Simulation summary

## Zn3Mg2STe4 (space group #160), at the lattice parameters of Cd3Mg2STe4
r²SCANh results
calculated lowest direct bandgap: 1.262 eV

## BaCu2P2 (space group #139)
GGA-PBEsol results
a-axis lattice constant: 3.968 Å
unit-cell parameter c: 11.69 Å
ρ: 5.889 g/cm^3
nearest-neighbor distance averaged over all atoms: 2.519 Å